Task: estimate the GLLB-SC result for YAl3O6 in C2/m (-3.6% biaxial strain in the (001) plane, other dimensions held).
Answer: me* 0.47 m_0

Task: estimate the r²SCAN result for trigonal TiSiC₂ in P3m1 (remark: doubtful).
Answer: me* 0.97 m_0

Task: estimate the PBEsol result for rhombohedral AlGa₂InO₆ in R3 (+1.5% [0001] uniaxial strain).
Answer: me* 0.25 m_0

Q: What does WC give for trigonal CdPbS₂ in P3m1?
A: The me* is 0.41 m_0.

Task: estimate the GLLB-SC result for paraelectric lithium niobate (remark: doubtful).
Answer: me* 0.78 m_0

Q: What does PBE give for orthorhombic Zn₃MgTe₄ in Pmm2?
A: The me* is 0.10 m_0.

Q: What does LDA give for monoclinic Cd₄SbB₃O₁₀ in Cm ((010) biaxial strain, ε∥ = -3%, ε⊥ = 0)?
A: The me* is 1.00 m_0.

Q: What does PBEsol give for NaNbSe2 in P63/mmc (-2.4% biaxial strain in the (0001) plane)?
A: The me* is 0.45 m_0.

Q: What does PBE give for tetragonal TiHfPb₂O₆ in P4/mmm (remark: doubtful)?
A: The me* is 0.73 m_0.

Task: estimate the LDA result for ScInAl2As4 in P3m1 (-0.75% biaxial strain in the (0001) plane).
Answer: me* 1.00 m_0

Q: What does LDA give for rhombohedral ZnAlInO₄ in R3m ((0001) plane strained biaxially by +1%)?
A: The me* is 0.24 m_0.

Q: What does PBE give for rhodochrosite (MnCO3) in R-3c (-0.5% biaxial strain in the (10-10) plane)?
A: The me* is 1.62 m_0.